First-principles data

At the transition-state theory on RPBE//r2SCAN+rVV10 level, the reaction N-TiCl3* + N2H4 → N-TiCl2(NHNH2)* + HCl (co-reactant's ligand exchange; following N-H* + TiCl4 → N-TiCl3* + HCl; the grafted Ti is bonded to one N and two NH of the surface) on TiN(111) terminated by a full NH layer at the next N lattice sites (0.93 nm² cell) (remark: r2SCAN+rVV10 missed its lab check on barriers) shows a log10 of the rate of crossing the barrier in s⁻¹ (from the gas at 1 Torr, per free site, 200 °C) of -8.5, a log10 of the rate of crossing the barrier in s⁻¹ (from the gas at 1 Torr, per free site, 300 °C) of -6.6, a log10 of the rate of crossing the barrier in s⁻¹ (from the gas at 1 Torr, per free site, 400 °C) of -5.3, a log10 of the rate constant of crossing the barrier in s⁻¹ (from the adsorbed state, 100 °C) of -4.2, a log10 of the rate constant of crossing the barrier in s⁻¹ (from the adsorbed state, 200 °C) of -0.5 and a log10 of the rate constant of crossing the barrier in s⁻¹ (from the adsorbed state, 300 °C) of 1.8.

At the transition-state theory on r2SCAN+rVV10 level, the ligand transfer O* + CF4 → O-CF3* + F*, which hands F to a top Sn atom (originally bonded to 5 O) on (110)-oriented rutile SnO2 with a bare surface (1.29 nm² cell) (remark: not checked against measurements; sensitive to the slab's thickness) shows a log10 of the rate of crossing the barrier in s⁻¹ (from the gas at 1 Torr, per free site, 150 °C) of -14.6, a log10 of the rate of crossing the barrier in s⁻¹ (from the gas at 1 Torr, per free site, 250 °C) of -11.4, a log10 of the rate of crossing the barrier in s⁻¹ (from the gas at 1 Torr, per free site, 350 °C) of -9.1, a log10 of the rate constant of crossing the barrier in s⁻¹ (from the adsorbed state, 150 °C) of -9.4, a log10 of the rate constant of crossing the barrier in s⁻¹ (from the adsorbed state, 250 °C) of -5.3 and a log10 of the rate constant of crossing the barrier in s⁻¹ (from the adsorbed state, 350 °C) of -2.5.

According to transition-state theory on RPBE//r2SCAN+rVV10, the reaction O-WF5* + AcOH → O-WF4(OAc)* + HF (co-reactant's ligand exchange; following O-H* + WF6 → O-WF5* + HF; the grafted W is bonded to one O of the surface) on SiO2(101) (α-cristobalite, 4.9 single silanols/nm²) (1.63 nm² cell) (remark: r2SCAN+rVV10 missed its lab check on barriers; a lower path may exist) has a log10 of the rate of crossing the barrier in s⁻¹ (from the gas at 1 Torr, per free site, 100 °C) of -15.4, a log10 of the rate of crossing the barrier in s⁻¹ (from the gas at 1 Torr, per free site, 200 °C) of -12.4, a log10 of the rate of crossing the barrier in s⁻¹ (from the gas at 1 Torr, per free site, 300 °C) of -10.3, a log10 of the rate of crossing the barrier in s⁻¹ (from the gas at 1 Torr, per free site, 400 °C) of -8.9, a log10 of the rate constant of crossing the barrier in s⁻¹ (from the adsorbed state, 100 °C) of -5.9 and a log10 of the rate constant of crossing the barrier in s⁻¹ (from the adsorbed state, 200 °C) of -2.3.

At the transition-state theory on RPBE//r2SCAN+rVV10 level, the reaction AsH3(g) → AsH2* + H* (dissociative adsorption; AsH2 goes to the Ge atom and H to the P atom) at the two atoms of one dimer (bare Ge and bare P) on clean germanium (001) surface with a 2×1 reconstruction (2.56 nm² cell) (remark: r2SCAN+rVV10 missed its lab check on barriers) shows a log10 of the rate of crossing the barrier in s⁻¹ (from the gas at 1 Torr, per free site, 300 °C) of -2.4, a log10 of the rate of crossing the barrier in s⁻¹ (from the gas at 1 Torr, per free site, 400 °C) of -1.7 and a log10 of the rate of crossing the barrier in s⁻¹ (from the gas at 1 Torr, per free site, 500 °C) of -1.1.

At the transition-state theory on RPBE//r2SCAN+rVV10 level, the reaction SnCl2(g) + H* → SnHCl2* (insertion in a surface bond) at a surface Sn atom next to Ge on hydrogen-terminated Ge(001)-2×1 surface (2.56 nm² cell) (remark: not checked against measurements) shows a log10 of the rate of crossing the barrier in s⁻¹ (from the gas at 1 Torr, per free site, 300 °C) of -9.1, a log10 of the rate of crossing the barrier in s⁻¹ (from the gas at 1 Torr, per free site, 400 °C) of -7.6 and a log10 of the rate of crossing the barrier in s⁻¹ (from the gas at 1 Torr, per free site, 500 °C) of -6.4.

At the transition-state theory on RPBE//r2SCAN+rVV10 level, the reaction O-Zr(NMe2)3* + H2O → O-Zr(NMe2)2(OH)* + HNMe2 (co-reactant's ligand exchange; following O-H* + Zr(NMe2)4 → O-Zr(NMe2)3* + HNMe2; the grafted Zr is bonded to two O and one OH of the surface) on hydroxylated monoclinic HfO2(001), with 7.6 bridging OH per nm² (1.06 nm² cell) (remark: r2SCAN+rVV10 missed its lab check on barriers; a higher saddle may lie on the way; a lower path may exist; the barrier may be largely the molecule's release from another site) shows a log10 of the rate of crossing the barrier in s⁻¹ (from the gas at 1 Torr, per free site, 100 °C) of -9.3, a log10 of the rate of crossing the barrier in s⁻¹ (from the gas at 1 Torr, per free site, 200 °C) of -6.9, a log10 of the rate of crossing the barrier in s⁻¹ (from the gas at 1 Torr, per free site, 300 °C) of -5.4 and a log10 of the rate of crossing the barrier in s⁻¹ (from the gas at 1 Torr, per free site, 400 °C) of -4.2.

According to transition-state theory on rev-vdW-DF2//r2SCAN+rVV10, the reaction Si-H* + PCl3 → Si-PCl2* + HCl (ligand exchange on a hydrogen-ended surface) on 2×1-reconstructed Si(100) surface with each dimer atom capped by a single hydrogen atom (1.18 nm² cell) (remark: not checked against measurements; a lower path may exist) has a log10 of the rate of crossing the barrier in s⁻¹ (from the gas at 1 Torr, per free site, 100 °C) of -15.9, a log10 of the rate of crossing the barrier in s⁻¹ (from the gas at 1 Torr, per free site, 200 °C) of -12.1, a log10 of the rate of crossing the barrier in s⁻¹ (from the gas at 1 Torr, per free site, 300 °C) of -9.6, a log10 of the rate of crossing the barrier in s⁻¹ (from the gas at 1 Torr, per free site, 400 °C) of -7.9, a log10 of the rate constant of crossing the barrier in s⁻¹ (from the adsorbed state, 100 °C) of -8.4 and a log10 of the rate constant of crossing the barrier in s⁻¹ (from the adsorbed state, 200 °C) of -3.9.

At the transition-state theory on r2SCAN+rVV10 level, the reaction H2O(g) → OH* + H* (dissociative adsorption; OH goes to the Ga atom and H to the As atom) at two bonded surface atoms (bare Ga and bare As) on clean GaAs(110) (1.35 nm² cell) (remark: this method missed its lab check on barriers) shows a log10 of the rate of crossing the barrier in s⁻¹ (from the gas at 1 Torr, per free site, 400 °C) of -1.1, a log10 of the rate of crossing the barrier in s⁻¹ (from the gas at 1 Torr, per free site, 550 °C) of -0.4, a log10 of the rate of crossing the barrier in s⁻¹ (from the gas at 1 Torr, per free site, 700 °C) of 0.1, a log10 of the rate constant of crossing the barrier in s⁻¹ (from the adsorbed state, 400 °C) of 2.7, a log10 of the rate constant of crossing the barrier in s⁻¹ (from the adsorbed state, 550 °C) of 4.6 and a log10 of the rate constant of crossing the barrier in s⁻¹ (from the adsorbed state, 700 °C) of 5.9.

According to transition-state theory on RPBE//r2SCAN+rVV10, the etch step O2(g) → 2 O (each on 2 C) (O2 breaking its O-O bond) on free sheet of graphene (1.30 nm² cell) (remark: not checked against measurements; a lower path may exist) has a log10 of the rate of crossing the barrier in s⁻¹ (from the gas at 1 Torr, per free site, 25 °C) of -60.0, a log10 of the rate of crossing the barrier in s⁻¹ (from the gas at 1 Torr, per free site, 250 °C) of -33.6 and a log10 of the rate of crossing the barrier in s⁻¹ (from the gas at 1 Torr, per free site, 600 °C) of -19.3.

According to transition-state theory on rev-vdW-DF2//r2SCAN+rVV10, the ligand transfer F* + BCl3 → Cl* + BFCl2, which hands Cl to a top Sn atom (originally bonded to 6 F; already with 2 Cl in place of as many F) on SnF4 (001) (1.65 nm² cell) (remark: r2SCAN+rVV10 missed its lab check on barriers; this method's largest rise lies between other states) has a log10 of the rate of crossing the barrier in s⁻¹ (from the gas at 1 Torr, per free site, 150 °C) of -1.5, a log10 of the rate of crossing the barrier in s⁻¹ (from the gas at 1 Torr, per free site, 250 °C) of -1.2, a log10 of the rate of crossing the barrier in s⁻¹ (from the gas at 1 Torr, per free site, 350 °C) of -0.9, a log10 of the rate constant of crossing the barrier in s⁻¹ (from the adsorbed state, 150 °C) of 6.5, a log10 of the rate constant of crossing the barrier in s⁻¹ (from the adsorbed state, 250 °C) of 7.3 and a log10 of the rate constant of crossing the barrier in s⁻¹ (from the adsorbed state, 350 °C) of 7.9.

At the transition-state theory on RPBE//r2SCAN+rVV10 level, the reaction H2O(g) → OH* + H* (dissociative adsorption; OH goes to the Ga atom and H to the Sb atom) at two bonded surface atoms (bare Ga and bare Sb) on clean GaSb(110) surface (1.58 nm² cell) (remark: r2SCAN+rVV10 missed its lab check on barriers) shows a log10 of the rate of crossing the barrier in s⁻¹ (from the gas at 1 Torr, per free site, 400 °C) of -4.8, a log10 of the rate of crossing the barrier in s⁻¹ (from the gas at 1 Torr, per free site, 550 °C) of -3.4, a log10 of the rate of crossing the barrier in s⁻¹ (from the gas at 1 Torr, per free site, 700 °C) of -2.3, a log10 of the rate constant of crossing the barrier in s⁻¹ (from the adsorbed state, 400 °C) of 3.6 and a log10 of the rate constant of crossing the barrier in s⁻¹ (from the adsorbed state, 550 °C) of 5.3.

According to transition-state theory on r2SCAN+rVV10, the ligand transfer F* + SOCl2 → Cl* + SOFCl, which hands Cl to a top La atom (originally bonded to 9 F) on LaF3(0001) (1.33 nm² cell) (remark: this method missed its lab check on barriers; a lower path may exist) has a log10 of the rate of crossing the barrier in s⁻¹ (from the gas at 1 Torr, per free site, 150 °C) of -10.3, a log10 of the rate of crossing the barrier in s⁻¹ (from the gas at 1 Torr, per free site, 250 °C) of -8.1, a log10 of the rate of crossing the barrier in s⁻¹ (from the gas at 1 Torr, per free site, 350 °C) of -6.6, a log10 of the rate constant of crossing the barrier in s⁻¹ (from the adsorbed state, 150 °C) of -6.6, a log10 of the rate constant of crossing the barrier in s⁻¹ (from the adsorbed state, 250 °C) of -2.8 and a log10 of the rate constant of crossing the barrier in s⁻¹ (from the adsorbed state, 350 °C) of -0.3.